Computed values

[r2SCAN on r2SCAN+rVV10 geometries] bare W(110) surface, surface W atom (bonded to 10 W, and to C of the adsorbate; level with the adsorbate-free surface's top heavy atom) beside intact adsorbed aniline, surface coverage 0.88 nm⁻²: ground-state partial charge on W from Bader analysis = 0.12 e, Bader charge on W in the core-hole state, including the charge of the hole = -0.47 e